Formula	Space group	Theory	Result
AgCuHgSnTe4	I-4	HSE06 hybrid DFT	calculated band gap 0.3 eV
Hf2Te	P4/nmm	r2SCAN+rVV10	bulk modulus 51 GPa
HgAg₂SiSe₂S₂ (001)	#5	r2SCAN meta-GGA	surface energy 0.3 J/m2
MgZnS2	Pna21	r2SCAN meta-GGA	calculated least direct gap 3.49 eV
AlFe₈Li₁₆B₇O₃₂	#5	HSE06 hybrid DFT	volume 10 Å³/atom
Hg₃AgCl₈	#2	r2SCAN+rVV10	calculated band gap 0.7 eV
Sr2Pt7AlAs3	I-4m2	DFT (PBEsol)	bulk modulus 142 GPa
Bi₃SbSe₆	#160	HSE06+D3	magnetic moment 0.0 μB/atom